formula, case, method, remark, result
"slab model of the tetragonal Hf0.5Zr0.5O2 (001) surface (P42/nmc, free-standing, 4 cation layers)", "indexed on a 3.6 × 3.6 × 5.2 Å cell, Hf and Zr in alternate planes, in-plane lattice relaxed, with areas as cut, bare", HSE06 on r2SCAN+rVV10 geometries, "not checked against measurements; the film left that phase as it relaxed, and what it became depends on the search; the k-mesh can miss a band edge", electron affinity E_vac − EC (avg. of both sides) 3.12 eV
a free-standing (-111) film of 6 cation layers cut from monoclinic (P21/c) ZrO2, "bare, doped with 2 N for O and 1 O vacancy per 44 Å² cell, dopants in the second cation layer", r2SCAN+rVV10, not checked against measurements; includes a move of the O vacancy to the surface; the k-mesh can miss a band edge, dopant-side electron affinity 2.51 eV; EA (far face) 2.97 eV; theoretical bandgap (counting any surface states) 3.81 eV
unsupported (110) slab of rutile TiO2 (space group P42/mnm) containing 4 cation layers, "2×1 cell, with 1 × (3 O replaced by 2 N) on each face per 38 Å² cell", one-shot HSE06 on r2SCAN+rVV10 orbitals and geometries, not checked against measurements; one-shot gaps come out too wide in this compound; the k-mesh can miss a band edge, electron affinity E_vac − EC (avg. of both sides) 3.46 eV; theoretical bandgap (counting any surface states) 3.72 eV
vacuum-separated HfO2 (010) slab containing 6 cation planes and constructed from the non-centrosymmetric orthorhombic structure (space group Pca2_1), "polar axis c, with 1 NH3 taken up on each face per 26 Å² cell", r2SCAN+rVV10, not checked against measurements; sensitive to the arrangement of H; the k-mesh can miss a band edge, electron affinity E_vac − EC (avg. of both sides) 0.92 eV
unsupported (110) slab of rutile SnO2 (space group P42/mnm) containing 4 cation layers, "2×1 cell, with 4 HF taken up on each face per 43 Å² cell", one-shot HSE06 on r2SCAN+rVV10 orbitals and geometries, not checked against measurements; some molecules are loosely bound and turn easily; sensitive to the arrangement of H; the k-mesh can miss a band edge, "electron affinity from the bulk CBM, averaged over both surfaces 6.89 eV"
free-standing 6-cation-layer film of hexagonal P-3m1 La2O3 with (01-11) faces, "indexed on a 3.9 × 3.9 × 6.1 Å cell, 2×1 cell, with 3 HF taken up on each face per 55 Å² cell", one-shot HSE06 on r2SCAN+rVV10 orbitals and geometries, not checked against measurements; sensitive to the arrangement of H; the k-mesh can miss a band edge, "electron affinity from the bulk CBM, averaged over both surfaces 0.96 eV"
isolated GeO2(110) slab of 4 cation planes built from the α-PbO2-like Pbcn phase, "indexed on a 4.3 × 5.3 × 4.8 Å cell, with 2 H2O taken up on each face per 33 Å² cell", one-shot HSE06 on r2SCAN+rVV10 orbitals and geometries, not checked against measurements; sensitive to the arrangement of H; the k-mesh can miss a band edge, "electron affinity from the bulk CBM, averaged over both surfaces 4.67 eV"